First-principles data

Within BEEF-vdW, Pd2TiMg (space group Fm-3m, No. 225) is found to have a heat of formation of -0.57 eV/atom.
ordered Zn0.75Cd0.25S0.25Se0.5Te0.25 (space group P1, No. 1) was studied in r²SCAN, where its heat of formation equals -0.76 eV/atom.
Within HSE06, ordered Ga0.75Al0.25N (space group P-43m, No. 215) (+2.4% equibiaxial strain in (001)) is found to have a calculated electronic band gap of 3.33 eV. When Ga0.75Al0.25N (alloy, amorphous) is measured, the optical gap is 4.1 eV (film, from transmission cutoff near 300 nm, UV-visible transmission).
CuRhMo2 (space group P4/mmm, No. 123) was studied in PBEsol, where its bulk modulus K equals 259 GPa.
Within B1WC, Ga6InAs4Sb3 (space group Cm, No. 8) is found to have a calculated Eg^dir of 0.343 eV.
Tl2SBr2Cl4 (space group I4/mmm) was studied in HSE06, where its maximum zone-centre phonon frequency ω_max of the modelled cell equals 336.9 1/cm.
Within HSE06+D3(BJ), InSiTe2S (space group C2) is found to have a calculated electronic band gap of 0.96 eV.
PdNb2Si2 (space group Immm, No. 71) (under uniaxial strain of +1.5% in the [100] direction, other dimensions fixed) was studied in PBEsol, where its density of states within about 0.2 eV of the Fermi energy equals 0.339 states/eV per atom, its strain energy Es equals 3.369 meV atom⁻¹ and its uniaxial stress (tension positive) equals 4.773 GPa.